crystal, symmetry, system, functional, bulk modulus [GPa], measured
AlAs, -, -, LDA, 75, bulk modulus = 77 GPa (zincblende)
double perovskite Cs₂NaYCl₆, -, -, PBEsol, 21, -
cubic K₂Te, Fm3̄m, under biaxial strain of +1% in the (001) plane, PBEsol, 14, -
orthorhombic Ta₂CSi, Pmm2, -, MACE-MPA-0 (machine-learned potential), 184, -
Mg3ZnO4, I4/mmm, +2.4% biaxial strain in the (001) plane, PBEsol, 144, -
tetragonal GaB₂N₂P, I4̄m2, -, MACE-MPA-0 (machine-learned potential), 168, -
cubic ordered PbSe₀.₂₅S₀.₇₅, Pm3̄m, -, PBEsol, 58, -
tetragonal IrHg₂, P4/mmm, -, PET-OMAD-S (machine-learned potential), 127, -
tetragonal TaNb₂, I4/mmm, -, PBE, 180, -
zinc-blende AlP, F-43m, -, PET-OMAD-S (machine-learned potential), 83, bulk modulus = 95 GPa
cubic HfPtSi, F4̄3m, -, PET-OMat-S (machine-learned potential), 178, -
ScAlN2, P4/mmm, -, PET-OMAD-S (machine-learned potential), 207, -
tetragonal NbZr₂CN₂, I4mm, -, PBEsol, 274, -
tetragonal GaYN₂, P4̄m2, -, PBEsol, 138, -
CdZnS2, R3m, -, PBEsol, 68, -
cubic Ti₄C₃N, Pm3̄m, -, PBEsol, 276, -